## interstitial O near the monoclinic HfO2(001)/amorphous SiO2 interface, 5.2 Å into amorphous SiO2 from interface 2, bonded to 1 O + 2 Si at charge +1 and to 2 Si at charge -2
r²SCAN results
remark: one site in one model; the defect moves or rebonds away from this site; not converged with the cell's size; the same calculation in HSE06 missed its lab check
E_t − E_V (0/-2, m-HfO2): 1.59 eV